First-principles data

According to rev-vdW-DF2, surface-bound SiOH on silicon-terminated Mo5Si3(110) has a Bader net charge Q_ads of 0.03 e, an adsorbate-induced work function change, one adsorbate per 1.01 nm² of -0.34 eV and a highest harmonic wavenumber of the adsorbate of 3692 1/cm.